Calculations on Pb2MgZn3S6 (Pm) with PBEsol yield a volume of 22.6 Å³/atom.
Calculations on AlGaCo (#131) with PBEsol yield a volume of 14.6 Å³/atom.
Calculations on Ag$_{3}$PdZn (#8) with r2SCAN yield a density of 10.23 g/cm³, a mean distance to the nearest neighbour of 2.695 Å, a lattice constant a of 8.724 Å, a lattice constant b of 12.47 Å, a lattice constant c of 6.087 Å and a β of the conventional cell of 133.3 °.
With AM05, we obtain for Pd$_{2}$W$_{3}$ (#139) a density of states within about 0.2 eV of the Fermi level of 0.754 states/eV per atom.
Calculations on Hg$_{3}$Zn$_{4}$Se$_{3}$Te$_{4}$ (#160) ((0001)-plane biaxial strain: +2%) with r2SCAN yield a volume of 29.6 Å³/atom.
With PBEsol, we obtain for BiCd$_{2}$AcO$_{6}$ (#146) a volume of 15.2 Å³/atom.
With rMS-RPBEl, we obtain for Au$_{4}$Ti (#87) (remark: doubtful: the average over energy may be far from the value at the Fermi level itself, and can even change the other way) a density of states within about 0.2 eV of the Fermi level of 0.611 states/eV per atom.
Calculations on ZrTe (#187) (uniaxial ε_[11$\bar{2}$0] = +2.4%, ε$_{⊥}$ = 0) with r2SCAN yield a mean distance to the nearest neighbour of 2.940 Å, a shortest distance from Zr to its first shell of neighbours of 2.940 Å and a longest distance from Zr to its first shell of neighbours of 2.952 Å.
With r²SCAN+rVV10, we obtain for Nb$_{5}$CN$_{4}$ (#166) (under an applied pressure of 6 GPa) a theoretical band gap of 0.00 eV.
With PBEsol+DMFT, we obtain for InFe$_{6}$Ge (#123) (sheared by +1.5% between the [110] and [001] axes) a largest lasting moment of a d shell in the paramagnet of 1.907 μB and a largest instantaneous moment of a d shell of 2.369 μB.
With PBEsol, we obtain for Al$_{5}$IrFe$_{4}$ (#123) ((001)-plane biaxial strain: -1.6%) a volume of 11.7 Å³/atom.
With r2SCAN, we obtain for Au$_{3}$Ni$_{12}$Co (#123) (at the lattice parameters of CoNi$_{12}$Cu$_{3}$) a net magnetic moment of 0.57 μB/atom.